At the r2SCAN on r2SCAN+rVV10 geometries level, the 8-cation-layer α-Al2O3(10-10) slab (corundum, R-3c) in vacuum (indexed on a 4.8 × 4.8 × 13.0 Å cell, 2×1 cell, bare, doped with 2 Mg for Al and 1 O vacancy per 123 Å² cell, dopants in the middle layers) (remark: not checked against measurements) shows a solution energy (taking up rock-salt MgO and giving off corundum) of 0.608 eV per Mg and a doping-induced change in vacuum-level offset (absolute value) of 0.08 eV.
At the LDA on r2SCAN+rVV10 geometries level, a free-standing (001) slab of polar orthorhombic (Pca21) HfO2 with 6 cation layers (polar c axis, 1×2 supercell, 2 OH⁻ adsorbed on the positive surface and as many H⁺ on the negative, 1 Mg substituting for Hf and 1 O vacancy, all per 52 Å² cell, dopants in the central layers) (remark: not checked against measurements; the doped film is only metastable) shows a solution energy (taking up rock-salt MgO and giving off monoclinic HfO2) of 0.892 eV per Mg.